stannite-type Cu2HgGeTe4 was studied in SevenNet-0 (machine-learned potential), where its C44 equals 15.16 GPa, its Poisson's ratio (Voigt–Reuss–Hill average) equals 0.394, its longitudinal sound speed in the polycrystalline material equals 3.218 km/s, its transverse elastic wave velocity in the polycrystal equals 1.346 km/s and its Debye temperature (elastic) equals 146.6 K. Rb2Zn2H4ClF (I4/mmm) was studied in PET-MAD-S 1.6 (machine-learned potential), where its C44 equals 27.94 GPa, its Poisson's ratio (Voigt–Reuss–Hill average) equals 0.285, its longitudinal sound speed in the polycrystalline material equals 4.445 km/s, its transverse elastic wave velocity in the polycrystal equals 2.436 km/s and its Debye temperature (elastic) equals 325.9 K.